DFT results

Crystal	Symmetry	System	Method	Result
Rh2ZnB(1 1 0)	Cmcm, orthorhombic	5.6 Å film	GGA-PBEsol	work function Φ 4.4 eV
Hf2TiN	Immm, orthorhombic	-	GGA-PBEsol	electronic DOS in a window of about ±0.4 eV centered on the Fermi energy 0.637 states/eV per atom
LaAuGaAl2	-	thin (100)-oriented layer, about 9 Å thick ({100} on the underlying tetragonal axes), with In for the outermost Al	HSE	work function Φ 4.1 eV
MnCo2Ge	Fm-3m, cubic	substitutional Cr on the Mn site (CrMn), 25% Cr	HISS	electronic DOS in a window of about ±0.4 eV centered on the Fermi energy 0.560 states/eV per atom; spin polarisation of the electronic states near the Fermi level -45.54 %; cell spin magnetic moment 23.45 Bohr magnetons; largest local magnetic moment (spin contribution) 3.791 Bohr magnetons